the 180° domain wall on (10-10) in wurtzite GaP, the zigzag inversion boundary IDB* by r²SCAN+rVV10 (remark: this method missed its lab check) → domain-wall expansion (wall-normal) 7 pm
180° domain wall parallel to (21-30) in LiI (wurtzite, P6_3mc), IDB* inversion domain boundary, kinks every 2½ unit cells, wall step by motion of these kinks by r²SCAN+rVV10 (remark: this method missed its lab check) → domain-wall expansion (wall-normal) 7 pm
the 180° domain wall on (31-40) in wurtzite AlN, an IDB* with a kink every 3½ cells, whose step moves those kinks by r²SCAN+rVV10 (remark: this method missed its lab check) → domain-wall expansion (wall-normal) 3 pm
180° domain wall parallel to (10-10) in MgSe (wurtzite, P6_3mc), zigzag inversion domain boundary IDB* by r²SCAN+rVV10 (remark: this method missed its lab check) → domain-wall expansion (wall-normal) 7 pm
180° domain wall parallel to (31-40) in SiC (wurtzite, P6_3mc), IDB* inversion domain boundary, kinks every 3½ unit cells, wall step by motion of these kinks by r²SCAN+rVV10 (remark: this method missed its lab check) → domain-wall expansion (wall-normal) 3 pm
180° domain wall parallel to (11-20) in InN (wurtzite, P6_3mc), {11-20} inversion domain boundary, biaxially strained by +2% in the plane normal to [0001] by r²SCAN+rVV10 (remark: this method missed its lab check; one structure has almost no gap) → domain-wall expansion (wall-normal) 7 pm